## a shorted capacitor of monoclinic (P21/c) ZrO2 (001) between Ir(110) electrodes, 8 cation planes thick, clamped to the polar phase's lattice, twofold axis a along the polar phase's long axis, fcc Ir strained to fit the film, abrupt single-domain model
r²SCAN+rVV10 results
remark: not checked against measurements
energy relative to the same capacitor with the film in the polar phase: -24 meV per formula unit
share of the energy relative to the polar capacitor due to the two interfaces and the electric field: 0.06 J/m^2

## TaN(111)/t-Hf0.5Zr0.5O2(100)/TaN(111) capacitor (P42/nmc film, Ta-terminated electrodes) under short-circuit boundary conditions, 8 cation planes thick, ordered alloy, clamped to the polar phase's lattice, pseudocubic indices, fourfold axis in the plane along the polar phase's long axis, rock-salt TaN strained to fit the film, abrupt single-domain model
RPBE on r²SCAN+rVV10 geometries results
remark: not checked against measurements; some inner layers became distorted; an electrode reconstructed; an electrode reconstructed in the reference capacitor
energy relative to the same capacitor with the film in the polar phase: 23 meV per formula unit